Computed values

According to GGA-PBEsol, Li2AuGa (F-43m) (remark: not checked against measurements) has a Fermi surface area (both spin channels included) of 34.5 Å⁻², a ⟨v_F⟩ of 10.8 ×10⁵ m/s and a density of states at the Fermi level of 0.295 states/(eV atom).
At the TASK level, Heusler Rh2CuSn (remark: not checked against measurements) shows a Fermi surface area (both spin channels included) of 22.3 Å⁻², a ⟨v_F⟩ of 7.66 ×10⁵ m/s and a density of states at the Fermi level of 0.383 states/(eV atom).
According to LAK, stage-1 LiC6 (remark: not checked against measurements) has a Fermi surface area (both spin channels included) of 24.1 Å⁻², a ⟨v_F⟩ of 9.05 ×10⁵ m/s and a density of states at the Fermi level of 0.151 states/(eV atom).
According to RPBE, SrAg2Ge2 (I4/mmm) (remark: not checked against measurements) has a Fermi surface area (both spin channels included) of 19.3 Å⁻², a ⟨v_F⟩ of 8.60 ×10⁵ m/s and a density of states at the Fermi level of 0.329 states/(eV atom).
According to r²SCAN, alpha-W (remark: not checked against measurements) has a Fermi surface area (both spin channels included) of 34.4 Å⁻², a ⟨v_F⟩ of 10.2 ×10⁵ m/s and a density of states at the Fermi level of 0.371 states/(eV atom).
At the r²SCAN+SOC level, beta1-Ni3Si (remark: not checked against measurements) shows a Fermi surface area (both spin channels included) of 12.5 Å⁻², a ⟨v_F⟩ of 1.84 ×10⁵ m/s and a density of states at the Fermi level of 0.567 states/(eV atom).
At the r²SCAN (VASP) level, NiAs-type CuSn (remark: not checked against measurements) shows a Fermi surface area (both spin channels included) of 32.7 Å⁻², a ⟨v_F⟩ of 12.7 ×10⁵ m/s and a density of states at the Fermi level of 0.308 states/(eV atom).
According to GGA-PBEsol, ZrCuGa (P63/mmc) (remark: not checked against measurements; the lattice has imaginary phonons at 295 K in one or more functionals) has a Fermi surface area (both spin channels included) of 30.2 Å⁻², a ⟨v_F⟩ of 4.04 ×10⁵ m/s and a density of states at the Fermi level of 0.885 states/(eV atom).